Computed values

tetragonal CoLaSiP in P4/nmm, no. 129, lattice parameters set to LaIrSiP values; DFT-PBEsol; net moment: 0.1 μB/atom
triclinic VAg₂BaTeS₂Se in P1, no. 1, lattice parameters set to BaAg₂HfTeS₂Se values; DFT-r2SCAN; net moment: 0.1 μB/atom
Hf2MnCo3 in R-3m, -1.5% biaxial strain in the (0001) plane; DFT-HSE06; net moment: 1.0 μB/atom
trigonal MgEu₂H₆ in P3̄m1, no. 164; PBEsol+U+SOC; net moment: 1.5 μB/atom
orthorhombic CoGdGe₃ in Pmn2₁, no. 31; LDA+U; net moment: 1.4 μB/atom
orthorhombic VPbS₃ in Cmc2₁, no. 36, alternating spin-up and spin-down (100) planes; LC-ωPBE; net moment: 0.0 μB/atom
orthorhombic Cd₅Ru₆P in Immm, no. 71, at 10 GPa; BEEF-vdW; net moment: 0.2 μB/atom
Co3Pd in P-6m2, spins ferromagnetic; DFT (LDA); net moment: 1.3 μB/atom
monoclinic MnZrO₄ in P2₁/c, no. 14, at 1.5 GPa; DFT-HSE06; net moment: 0.0 μB/atom
Hf3VO8 in Pm; DFT-r2SCAN; net moment: 0.1 μB/atom
rhombohedral MnPbIn₂Cl₆ in R3̄, no. 148; DFT-PBEsol; net moment: 0.5 μB/atom
trigonal VMnCsCl₆ in P312, no. 149; v2-sregTM; net moment: 0.8 μB/atom
FeRuGa in Amm2; DFT-r2SCAN; net moment: 1.1 μB/atom
tetragonal CuFeAg₂P₂O₈ in P4̄, no. 81, +3% strain along the [001] axis, no transverse cell relaxation; DFT-PBEsol; net moment: 0.4 μB/atom
cubic Pt₄NdBa in F4̄3m, no. 216; DFT-PBEsol; net moment: 0.6 μB/atom
orthorhombic Ni₃PdPtCr₅ in Amm2, no. 38; DFT-PBEsol (remark: doubtful); net moment: 0.2 μB/atom